First-principles data

Calculations on an O atom (bonded to 3 In and 1 Ga; 2.95 Å from the defect) at an O vacancy (charge 0; the missing O was bonded to 3 Ga; nearest metals Ga at 1.7 Å, Ga at 1.9 Å, Ga at 2.4 Å, Ga at 2.8 Å and Zn at 3.3 Å) in a-InGaZnO4 obtained at a quenching rate of 3 K ps⁻¹ with LAK on r²SCAN geometries (remark: such values missed their lab check; a learned potential made the glass) yield a ¹⁷O quadrupolar coupling constant C_Q of -1.99 MHz.